Task: estimate the r2SCAN shifted to the HSE06 gap result for CuTiF₆ [I4/mmm, No. 139].
Answer: photon energy at which the direct absorption coefficient reaches 1 μm⁻¹ 4.42 eV, computed absorption edge offset above Eg 0.22 eV, photon energy at which the direct absorption coefficient reaches 10 μm⁻¹ 4.75 eV, optical absorption coefficient for vertical transitions at a wavelength of 589 nm 0.00 per μm and limiting efficiency of a 0.5-micrometre-thick solar cell based on the direct absorption spectrum 0.0 %

Task: estimate the r²SCAN result for Ta₁₄AuS₂ [R-3, No. 148].
Answer: real permittivity ε′ at 633 nm 2.6 and imaginary part of the relative permittivity at 633 nm 28